Computed values

1. orthorhombic NiCo(001) surface (No. 62), film thickness 9.9 Å: EAM (force field) surface energy σ 2.2 J/m^2
2. monoclinic magnesium metavanadate(001) surface (No. 15), film thickness 10.8 Å: DFT (r2SCAN) surface energy σ 0.9 J/m^2